DFT results

Task: estimate the PBE result for a neutral Mn antisite on the Al site in cubic NbMn2Al (Fm-3m) (32-atom cell).
Answer: avg. 1NN radial relaxation around the defect (+ outward, − inward) -0.073 Å and maximum host-atom displacement 0.073 Å

Task: estimate the rVV10 result for a neutral Te monovacancy in monoclinic SnGe3Se3Te (Pm) (32-atom cell).
Answer: avg. 1NN radial relaxation around the defect (+ outward, − inward) -0.249 Å and maximum host-atom displacement 0.533 Å

Task: estimate the r2SCAN result for a neutral Cd monovacancy (site 3 of 4) in trigonal Cd4SSe3 (P3m1) (32-atom cell).
Answer: avg. 1NN radial relaxation around the defect (+ outward, − inward) -0.165 Å and maximum host-atom displacement 0.260 Å

Task: estimate the PBE result for a neutral Ni antisite on the Si site in cubic Co3NiSi8 (Pm-3m) (24-atom cell).
Answer: avg. 1NN radial relaxation around the defect (+ outward, − inward) 0.033 Å and maximum host-atom displacement 0.036 Å

Task: estimate the r2SCAN+D3(BJ) result for a neutral Se monovacancy (next to 6 Sb) in monoclinic BiSb3Se3Te3 (Cm) (30-atom cell).
Answer: avg. 1NN radial relaxation around the defect (+ outward, − inward) -0.131 Å and maximum host-atom displacement 0.404 Å

Task: estimate the r2SCAN result for a neutral Pt-on-Zr antisite in ZrTiPt2Sn2 (R3m) (24-atom cell).
Answer: avg. 1NN radial relaxation around the defect (+ outward, − inward) 0.015 Å and maximum host-atom displacement 0.045 Å

Task: estimate the PBEsol result for a neutral O vacancy in MgZnO2 (P-4m2) (32-atom cell).
Answer: avg. 1NN radial relaxation around the defect (+ outward, − inward) -0.100 Å and maximum host-atom displacement 0.238 Å

Q: What does PBEsol give for a neutral Si monovacancy (site 5 of 6) in rhombohedral Ge5Si3 (R3m) (48-atom cell)?
A: The avg. 1NN radial relaxation around the defect (+ outward, − inward) is -0.464 Å and the maximum host-atom displacement is 1.150 Å.

Q: What does PBEsol give for a neutral Si monovacancy in tetragonal Sr5Si2Se (P4/mmm) (32-atom cell)?
A: The avg. 1NN radial relaxation around the defect (+ outward, − inward) is 0.219 Å and the maximum host-atom displacement is 0.476 Å.

Q: What does PBE give for a neutral Ni vacancy in L12 Ni3Fe (Pm-3m) (32-atom cell)?
A: The avg. 1NN radial relaxation around the defect (+ outward, − inward) is -0.028 Å and the maximum host-atom displacement is 0.062 Å.

Q: What does PBEsol give for a neutral N monovacancy (site 3 of 6) in trigonal GaAl2N3 (P3m1) (48-atom cell)?
A: The avg. 1NN radial relaxation around the defect (+ outward, − inward) is -0.041 Å and the maximum host-atom displacement is 0.136 Å.

Q: What does PBE give for a neutral Cu vacancy in WMoCuAl5 (P4/mmm) (32-atom cell)?
A: The avg. 1NN radial relaxation around the defect (+ outward, − inward) is -0.018 Å and the maximum host-atom displacement is 0.022 Å.

Task: estimate the r2SCAN result for a neutral Li monovacancy (site 1 of 2) in tetragonal Li3In (I4/mmm) (32-atom cell).
Answer: avg. 1NN radial relaxation around the defect (+ outward, − inward) -0.058 Å and maximum host-atom displacement 0.136 Å

Q: What does PBE+D3(BJ) give for a neutral Se monovacancy (site 7 of 7) in trigonal W4Se7Te (P3m1) (36-atom cell)?
A: The avg. 1NN radial relaxation around the defect (+ outward, − inward) is -0.120 Å and the maximum host-atom displacement is 0.138 Å.

Q: What does PBEsol give for a neutral Sn antisite on the Te site in rhombohedral PbSnTe2 (R-3m) (28-atom cell)?
A: The avg. 1NN radial relaxation around the defect (+ outward, − inward) is -0.117 Å and the maximum host-atom displacement is 0.157 Å.

Task: estimate the PBE result for a neutral Sc vacancy (site 3 of 3) in Sc5InN6 (Cmmm) (24-atom cell).
Answer: avg. 1NN radial relaxation around the defect (+ outward, − inward) 0.139 Å and maximum host-atom displacement 0.160 Å